First-principles data

When 4H-SiC:V (P63mc, [V] = 1.3×10²¹ cm⁻³, 2.78% of C sites) (supercell with periodic neutral dopants, hexagonal site, 4 nearest-neighbour Si, lattice vectors of the undoped host (r2SCAN), site symmetry m, scalar-relativistic (no SOC)) is calculated with LAK on r2SCAN geometries (remark: not checked against measurements; another form is close in energy, and other methods may prefer it), the calculated mean position of the second-lowest minority-spin-channel impurity band within the gap with respect to the valence-band top is 0.97 eV, the calculated minimum of the second-lowest minority-spin dopant-induced band in the gap relative to the valence band maximum is 0.80 eV, the calculated maximum energy of the second-lowest minority-spin in-gap impurity band above the VBM is 1.22 eV, the occupancy of the second-lowest minority-spin band of impurity states in the forbidden gap is 100 %, the fraction on V of the second-lowest minority-spin impurity band in the band gap is 47 % and the share of the second-lowest minority-spin intragap impurity band carried by the host atoms adjacent to the V dopant is 22 %.
We ran LAK on r2SCAN geometries on 3C-SiC (space group F-43m) doped with 3.0×10²¹ cm⁻³ In occupying 6.25% of the C sites (neutral dopants in a periodic supercell, undoped r2SCAN lattice parameters, without SOC) (remark: not checked against measurements; the valence band edge is ill-defined) and found that its calculated mean position of the second-lowest minority-spin-channel impurity band within the gap with respect to the valence-band top is 1.80 eV, its calculated minimum of the second-lowest minority-spin dopant-induced band in the gap relative to the valence band maximum is 1.37 eV, its calculated maximum energy of the second-lowest minority-spin in-gap impurity band above the VBM is 2.22 eV, its occupancy of the second-lowest minority-spin band of impurity states in the forbidden gap is 50 %, its fraction on In of the second-lowest minority-spin impurity band in the band gap is 31 % and its share of the second-lowest minority-spin intragap impurity band carried by the host atoms adjacent to the In dopant is 26 %.
We ran LAK on r2SCAN geometries on 4H-SiC:Tl (P63mc, [Tl] = 1.3×10²¹ cm⁻³, 2.78% of C sites) (periodic supercell, dopant charge state q = 0, h site next to 4 Si, undoped r2SCAN cell parameters, site point group 3m, SOC not included) (remark: not checked against measurements; another form is close in energy, and other methods may prefer it) and found that its calculated mean position of the second-lowest minority-spin-channel impurity band within the gap with respect to the valence-band top is 1.89 eV, its calculated minimum of the second-lowest minority-spin dopant-induced band in the gap relative to the valence band maximum is 1.51 eV, its calculated maximum energy of the second-lowest minority-spin in-gap impurity band above the VBM is 2.64 eV, its occupancy of the second-lowest minority-spin band of impurity states in the forbidden gap is 81 %, its fraction on Tl of the second-lowest minority-spin impurity band in the band gap is 33 % and its share of the second-lowest minority-spin intragap impurity band carried by the host atoms adjacent to the Tl dopant is 28 %.
When β-Ga2O3 (C2/m) with Se on 4.17% of the Ga sites (1.6×10²¹ cm⁻³) (periodic array of neutral dopants, site beside 4 O, at the undoped r2SCAN lattice, site symmetry m, no spin-orbit coupling) is calculated with LAK on r2SCAN geometries (remark: not checked against measurements; another form is close in energy, and other methods may prefer it), the calculated mean position of the second-lowest minority-spin-channel impurity band within the gap with respect to the valence-band top is 3.38 eV, the calculated minimum of the second-lowest minority-spin dopant-induced band in the gap relative to the valence band maximum is 3.34 eV, the calculated maximum energy of the second-lowest minority-spin in-gap impurity band above the VBM is 3.41 eV, the occupancy of the second-lowest minority-spin band of impurity states in the forbidden gap is 0.0 %, the fraction on Se of the second-lowest minority-spin impurity band in the band gap is 55 % and the share of the second-lowest minority-spin intragap impurity band carried by the host atoms adjacent to the Se dopant is 32 %.